Computed values

* AlGa3TeSeS2, two-dimensional crystal: HSE06@PBE (remark: doubtful) electron affinity (EA) 3.73 eV
* WMoGe2Si2 (P4mm): PET-OMat-S (machine-learned potential) E_f -0.18 eV atom⁻¹
* HfZr2CN2 (#156), phosphorus replacing nitrogen (next to 3 Hf and 3 Zr), sublattice concentration 1/8: AM05 (remark: doubtful: it includes the strain energy of another functional's geometry) substitutional energy 3.24 eV
* HfSnSe4 (#164), tellurium replacing selenium (next to 3 Hf), sublattice concentration 1/16: DFT-LDA (remark: doubtful: it includes the strain energy of another functional's geometry) substitutional energy 0.80 eV
* HfSSe, neutral selenium vacancy defect in a sheet, 36-site supercell: rev-vdW-DF2 vacuum work function 4.97 eV
* MgTiAgTl, (110) film, about 10 Å thick, with Ga for the outermost Tl: r2SCAN meta-GGA computed bandgap 0.00 eV
* WMo2S6 (#8), two-dimensional crystal, 3-layer-thick film: r2SCAN+D3(BJ) cleavage energy 0.48 J m⁻²
* In4Y2ScAlN8 (#156): RPBE CBM effective mass 0.18 mₑ
* HfNb2CN2 (#44): GGA-PBEsol E_f -1.29 eV atom⁻¹
* MoSTe (Cm): DFT-LDA computed smallest direct gap 1.118 eV
* MgCdZnO3 (#156): GGA-PBE unit cell dimension a 3.140 Å, lattice parameter c 7.804 Å, ρ_calc 6.234 g/cc, mean nearest-neighbor separation 2.194 Å, shortest interatomic distance 2.150 Å
* MgCdCl4 (C2/m), sheet, 2 layers: PBE+D3(BJ) cleavage energy 0.20 J m⁻²
* AgP2BiSe6, neutral bismuth on the selenium site (3-fold site) in a sheet, 30-atom cell, μ_i = μ_i(pure element): GGA-PBE energy of formation 1.11 eV
* FeNiB2 (Pmn21), (100) surface, 9.2 Å film: GGA-PBEsol (remark: doubtful) E_surf 3.38 J m⁻²
* theta-Al2O3: PBE+D3 (remark: doubtful: it includes the strain energy of another functional's geometry) E_f -3.05 eV atom⁻¹; vs experiment: Al2O3 (phase not stated): formation enthalpy = -1669.8 kJ/mol (298 K)
* HgZnSeTe (P3m1), Br substituting for Te, 1 in 9: r2SCAN+rVV10 (remark: doubtful: it includes the strain energy of another functional's geometry) substitutional energy -0.38 eV
* Cd2PCl (#156), (11-20) surface, slab thickness = 8.6 Å: PBE+D3(BJ) electron affinity (EA) 4.36 eV
* CdSnSb2 (#156): optB88-vdW (remark: without LO-TO splitting) ω_max(Γ) 169 cm-1
* zinc blende GaAs: DFT-LDA computed bandgap 0.45 eV; vs experiment: band gap = 1.42 eV (300 K)
* MgPb3I8 (#10): PBE+D3(BJ) E_f -1.03 eV atom⁻¹
* Ti2Zn, (001) film, about 11 Å thick, with Hf for the outermost Ti: GGA-PBEsol mean density of states in a window of roughly ±0.2 eV centred on E_F 0.819 states/eV per atom, spin polarization near E_F 8.48 %, highest spin magnetic moment among all atomic sites 0.109 μ_B
* LaNi2Ge2 (#139), (1 0 0) surface, slab thickness = 4.2 Å: r2SCAN meta-GGA (remark: doubtful) mean density of states in a window of roughly ±0.2 eV centred on E_F 0.803 states/eV per atom
* SnCd2Se2Te (#164), (11-20) surface, slab thickness = 6.3 Å: GGA-PBEsol mean nearest-neighbor separation 2.822 Å, film thickness (nucleus to nucleus) 4.300 Å, shortest interatomic distance 2.743 Å
* NiFe (#166), (10-10) surface, slab thickness = 4.3 Å: DFT-LDA vacuum work function 4.72 eV